Calculated properties

r2SCAN predicts that orthorhombic Hf₂ZrTiO₈ in Pmm2 (at a pressure of 1.5 GPa) has a volume of 10.7 Å³ per atom.